Calculated properties

SevenNet-l3i5 (machine-learned potential) gives PtAgCuGa (Pmmm) a lowest optical phonon at the zone centre (negative if imaginary) of 66.58 cm⁻¹.
EAM (force field) predicts that Al2Cu (P-3m1) (+2% biaxial strain in the (0001) plane, other dimensions held) has a lowest optical phonon at the zone centre (negative if imaginary) of 144.4 cm⁻¹.
DFT (PBE) predicts that AlGaCO (R3m) (at 5 GPa) has a lowest optical phonon at the zone centre (negative if imaginary) of 144.7 cm⁻¹.
DFT-LDA gives MoSSe (P-6m2) (under uniaxial strain of -1.6% in the [1-100] direction) a lowest optical phonon at the zone centre (negative if imaginary) of 32.22 cm⁻¹.
MACE-MPA-0 (machine-learned potential) predicts that zinc-blende gallium monoarsenide (F-43m) ((110)-plane biaxial strain: +2%) has a lowest optical phonon at the zone centre (negative if imaginary) of 234.6 cm⁻¹.
MACE-MPA-0 (machine-learned potential) gives the Ta-Ir compound TaIr₃ (Pm-3m) (in the unit cell of CrIr₃) a lowest optical phonon at the zone centre (negative if imaginary) of 152.2 cm⁻¹.
PET-OMat-S (machine-learned potential) gives BaZrIr6Si4 (P6/mmm) a lowest optical phonon at the zone centre (negative if imaginary) of -87.65 cm⁻¹.
DFT-LDA predicts that CdZnSSe (P3m1) (-0.75% biaxial strain in the (0001) plane) has a lowest optical phonon at the zone centre (negative if imaginary) of 44.60 cm⁻¹.
DFT (PBE) predicts that SiSn (Pmma) has a lowest optical phonon at the zone centre (negative if imaginary) of 55.22 cm⁻¹.
PET-OMAD-S (machine-learned potential) gives cubic perovskite lanthanum aluminium oxide a lowest optical phonon at the zone centre (negative if imaginary) of 110.8 cm⁻¹.
SevenNet-l3i5 (machine-learned potential) predicts that the zirconium tantalum nitride ZrTaN₂ (P-6) has a lowest optical phonon at the zone centre (negative if imaginary) of 110.7 cm⁻¹.
PBE+D3(BJ) gives PbF₄ (lead(IV) fluoride) (I4/mmm) a lowest optical phonon at the zone centre (negative if imaginary) of 109.8 cm⁻¹, a mean electronic relative permittivity of 2.977 and a long-wavelength refractive index (mean over directions) of 1.726.
MACE-MPA-0 (machine-learned potential) predicts that the tantalum tungsten carbide Ta₃W₃C₄ (P3m1) has a lowest optical phonon at the zone centre (negative if imaginary) of 21.29 cm⁻¹.
SevenNet-0 (machine-learned potential) gives the molybdenum tungsten oxide MoWO₆ (P4mm) a lowest optical phonon at the zone centre (negative if imaginary) of -66.41 cm⁻¹.
PET-OMat-S (machine-learned potential) gives Cs4HfTiCl12 (R-3m) a lowest optical phonon at the zone centre (negative if imaginary) of 19.83 cm⁻¹.
MACE-MPA-0 (machine-learned potential) predicts that the cadmium indium aluminum oxide CdInAlO₄ (R3m) has a lowest optical phonon at the zone centre (negative if imaginary) of 71.95 cm⁻¹.
PET-OMat-S (machine-learned potential) predicts that PbAs2O6 (P-31m) (on the lattice of HgAs2O6) has a lowest optical phonon at the zone centre (negative if imaginary) of 104.9 cm⁻¹.
SevenNet-l3i5 (machine-learned potential) predicts that HgZnS2 (P3m1) (-1.5% uniaxial strain along [11-20]) has a lowest optical phonon at the zone centre (negative if imaginary) of 43.10 cm⁻¹.
MACE-MPA-0 (machine-learned potential) gives ZrTa₂C₂Si (P-3m1) a lowest optical phonon at the zone centre (negative if imaginary) of 71.38 cm⁻¹.
MACE-MPA-0 (machine-learned potential) gives Sr₂RuGeO₆ (I4/m) a lowest optical phonon at the zone centre (negative if imaginary) of 27.56 cm⁻¹.
DFT (PBEsol) gives LiInF2 (P4/mmm) a lowest optical phonon at the zone centre (negative if imaginary) of -241.4 cm⁻¹.
SevenNet-l3i5 (machine-learned potential) gives the Pt-Ag-Ga compound PtAgGa₄ (P4/mmm) a lowest optical phonon at the zone centre (negative if imaginary) of 12.64 cm⁻¹.
DFT (PBEsol) predicts that Ti₂SiGe (C2/m) ((001) biaxial strain, ε_∥ = +2%, ε_⊥ = 0) has a lowest optical phonon at the zone centre (negative if imaginary) of 26.27 cm⁻¹.
DFT-LDA gives GeSi₂ (Imma) (P = 3 GPa) a lowest optical phonon at the zone centre (negative if imaginary) of 102.0 cm⁻¹.